First-principles data

[MACE-MPA-0 (machine-learned potential)] zirconium molybdenum germanide Zr₄Mo₇Ge₆ (No. 229): second-order elastic constant C11 = 111.4 GPa, second-order elastic constant C12 = 193.8 GPa, second-order elastic constant C44 = 42.29 GPa
[PBEsol] MnGeS₃ (No. 63) (remark: doubtful): largest atomic spin magnetic moment = 3.088 μ_B
[PET-OMat-S (machine-learned potential)] Nb₆V₇ intermetallic (No. 166): volume per atom = 15.9 A^3/atom
[PBEsol] cesium thallium bromide Cs₂TlBr₃ (No. 71): theoretical electronic band gap = 3.58 eV
[PBEsol] Ca2LaAsO6 (P21/c): formation energy per atom = -2.64 eV atom⁻¹
[SOGGA] rubidium zinc iodide RbZn₂I₅ (No. 5) (remark: doubtful): directional harmonic mean hole mass ⟨1/mh*⟩⁻¹ = 0.976 m_0
[r2SCAN] Cd2Ge2As3P (C2): formation energy per atom = -0.15 eV atom⁻¹
[HSE06] Al₆GaNAs₆ (No. 8): theoretical smallest direct gap = 1.097 eV
[PBEsol] AgPS₃ (No. 71) (remark: doubtful: it relaxed to a cell whose proportions differ from the given one's by over 8%; without LO-TO splitting): highest optical phonon frequency at Γ = 614 cm⁻¹
[PET-OMat-S (machine-learned potential)] Nb₃Pt₅ intermetallic (No. 123): formation energy per atom = -0.58 eV atom⁻¹
[WC] cadmium mercury zinc telluride Cd₂HgZnTe₄ (No. 8): directional harmonic mean hole mass ⟨1/mh*⟩⁻¹ = 0.094 m_0
[HSE06] L12 Pt₃Ti (No. 221), ε_[001] = +1%, uniaxial: ⟨vF⟩ = 3.602 10⁵ m/s, strain-induced change in total energy = 1.016 meV per atom, σ_uniaxial (tensile > 0) = 2.311 GPa
[PET-OMat-S (machine-learned potential)] Mn₂W₇ intermetallic (No. 164): second-order elastic constant C44 = 103.3 GPa, ν (Hill average) = 0.309, polycrystalline longitudinal sound velocity = 4.848 km/s, vt (polycrystal) = 2.548 km/s, Debye characteristic temperature from elastic data = 343.4 K
[rSCAN] gallium niobium fluoride GaNbF₈ (No. 65) (remark: doubtful: it includes the strain energy of another functional's geometry): formation energy per atom = -2.98 eV atom⁻¹
[vdW-DF2] VReFe4 (F-43m) (remark: doubtful): volume per atom = 12.5 A^3/atom
[PBEsol] fcc silver: density = 10.75 g/cc, mean nearest-neighbor separation = 2.867 Å, a-axis length = 4.054 Å, mean bond length between the Ag site and its 12 nearest neighbours = 2.867 Å; vs observed: density 10.5 g/cm³ (cubic close-packed), a = 4.09 Å (fcc)
[HSE06] Mg2SbN3 (C2/c): average electron effective mass = 0.24 m_0
[r2SCAN] CdRb₂SiTe₄ (No. 121): average electron effective mass = 0.40 m_0
[r2SCAN] antiperovskite Ca3SnO (Pm-3m), -0.75% biaxial strain in the (110) plane (remark: doubtful: the gap is so narrow that the bands may be crossed or inverted): theoretical electronic band gap = 0.09 eV
[r²SCAN+D3(BJ)-ATM] Ge2H6O2Te (Cmcm): formation energy per atom = 0.01 eV atom⁻¹
[TASK] Sn₂TaS₂Se₄ (No. 12), strained +1.5% in shear between [010] and [100]: mean density of states in a window of roughly ±0.2 eV centred on EF = 0.161 states/eV per atom
[PET-OMat-S (machine-learned potential)] Cu3AgHf2S4Se2 (P1): lowest zone-center optical phonon frequency (negative if imaginary) = 36.30 cm⁻¹
[LDA] Mn₂Mg₂S₃Se (No. 12): directional harmonic mean hole mass ⟨1/mh*⟩⁻¹ = 0.599 m_0, largest atomic spin magnetic moment = 4.118 μ_B
[r2SCAN] cubic double perovskite strontium aluminum tantalate, +0.5% (110) biaxial strain (remark: doubtful): directional harmonic mean hole mass ⟨1/mh*⟩⁻¹ = 1.145 m_0
[HISS] Ba₄Pd intermetallic (No. 221): volume per atom = 55.1 A^3/atom
[HSE06] TaPd2Ni (I4/mmm) (remark: without LO-TO splitting): highest optical phonon frequency at Γ = 245 cm⁻¹
[r²SCAN+rVV10] tin molybdenum telluride SnMoTe₄ (No. 8): mean first-shell distance ⟨R⟩ for the Te site = 2.832 Å
[HSE06] NaRb₂SbO₄ (No. 82): theoretical electronic band gap = 4.44 eV
[PBEsol] ordered Mg₀.₂₅Zn₀.₇₅Te (No. 156): volume per atom = 29.2 A^3/atom
[optB88-vdW] Y₄Hf₃ intermetallic (No. 139), +3% (001) biaxial strain (remark: doubtful: the average over energy may be far from the value at the Fermi level itself, and can even change the other way): mean density of states in a window of roughly ±0.2 eV centred on EF = 1.709 states/eV per atom
[MACE-MPA-0 (machine-learned potential)] MnFe₅Ni intermetallic (No. 160) (remark: without LO-TO splitting): highest optical phonon frequency at Γ = 229 cm⁻¹
[GFN1-xTB (tight binding)] Al₄GaBP₆ (No. 156) (remark: without LO-TO splitting): highest optical phonon frequency at Γ = 638 cm⁻¹